| formula | symmetry | system | theory | result |
|---|---|---|---|---|
| TiAg$_3$LiS$_4$ | P$\bar{4}$3m, no. 215 | - | PBEsol+DMFT | largest lasting moment of a d shell in the paramagnet 0.000 μB; largest instantaneous moment of a d shell 1.511 μB |
| TaW2VP4 | P-6m2 | - | PBEsol+DMFT | largest lasting moment of a d shell in the paramagnet 0.208 μB; largest instantaneous moment of a d shell 1.846 μB; mass enhancement of the quasiparticles 1.093 |
| 2H-vanadium ditelluride | - | in the unit cell of MoTe$_2$ | PBEsol+DMFT | largest lasting moment of a d shell in the paramagnet 0.762 μB; largest instantaneous moment of a d shell 2.004 μB; mass enhancement of the quasiparticles 1.755 |
| GaMn$_3$C | Pm$\bar{3}$m, no. 221 | - | PBEsol+DMFT | largest lasting moment of a d shell in the paramagnet 2.379 μB; largest instantaneous moment of a d shell 2.912 μB |
| Cu$_8$Cr | I4/mmm, no. 139 | - | PBEsol+DMFT | largest lasting moment of a d shell in the paramagnet 4.084 μB; largest instantaneous moment of a d shell 4.202 μB |
| NbCsI$_6$ | R$\bar{3}$m, no. 166 | - | PBEsol+DMFT | largest lasting moment of a d shell in the paramagnet 0.000 μB; largest instantaneous moment of a d shell 1.621 μB |
| SnCo$_2$Zr | I4/mmm, no. 139 | - | PBEsol+DMFT | largest lasting moment of a d shell in the paramagnet 0.621 μB; largest instantaneous moment of a d shell 1.471 μB; mass enhancement of the quasiparticles 2.240 |
| Pt$_2$Nb | Immm, no. 71 | (001) in-plane biaxial strain of +0.8% | PBEsol+DMFT | largest lasting moment of a d shell in the paramagnet 0.107 μB; largest instantaneous moment of a d shell 1.722 μB; mass enhancement of the quasiparticles 1.065 |